First-principles data

Calculations on an O atom (bonded to 1 In and 2 Ga; to 1 In, 2 Ga and 1 Zn without the defect; 3.44 Å from the defect) at interstitial H (charge -1; as H on metal; nearest metals Ga at 1.7 Å, Zn at 1.8 Å, Ga at 2.5 Å, In at 2.9 Å and In at 3.2 Å) in amorphous InGaZnO4 quenched at 3 K/ps with LAK on r2SCAN geometries (remark: such values missed their lab check; a learned potential made the glass; usually not the lowest form at this charge) yield an oxygen-17 quadrupolar coupling C_Q of 4.24 MHz.